## L12 Co3Ti, Mo(Ti) defect, sublattice concentration 1/8
PBEsol results
electronic density of states near the Fermi level (within about 0.4 eV): 1.257 states/eV per atom
net magnetic moment of the simulation cell (spin only): 0.006 μ_B
maximum site-projected spin moment: 0.000 μ_B

## arsenic(III) selenide (C2/m), ultrathin sheet, 2 layers thick
RPBE+D3 results
remark: doubtful: the k-points may have missed a band edge, or a crossing of bands
calculated band gap: 0.81 eV
experiment: bulk As2Se3 (amorphous): optical gap = 1.76 eV (300 K, liquid quenched)